Simulation summary

Q: What does SOGGA give for the (10$\bar{1}$0) face of AuInSc (P6$_{3}$/mmc, hexagonal) (12.4-Å-thick slab)?
A: The work function is 3.11 eV.

Q: What does GGA-PBEsol give for Co$_\text{Si}^{0}$ in Co$_{2}$GdSi$_{2}$ (I4/mmm, tetragonal) (supercell size: 40 atoms)?
A: The density of states within about 0.4 eV of the Fermi level is 0.642 states/eV per atom, the spin polarisation near the Fermi level is -0.35 %, the net spin moment of the cell is 1.154 μB and the largest spin moment on one atom is 7.018 μB.